At the r2SCAN meta-GGA level, HfMnZn4 (F-43m) shows a per-atom electron population of the occupied Hf(5d) states of 3.7, a hafnium 5d band centre (filled states only, Fermi level at zero) of -2.28 eV, a per-atom electron population of the occupied Mn(3d) states of 5.8, a manganese 3d band centre (filled states only, Fermi level at zero) of -2.51 eV, a per-atom electron population of the occupied Zn(3d) states of 9.9 and a zinc 3d band centre (filled states only, Fermi level at zero) of -7.83 eV. According to r2SCAN meta-GGA, CeAg2Si2 (I4/mmm, #139) has a per-atom electron population of the occupied Si(3p) states of 3.1 and a silicon 3p band centre (filled states only, Fermi level at zero) of -3.31 eV.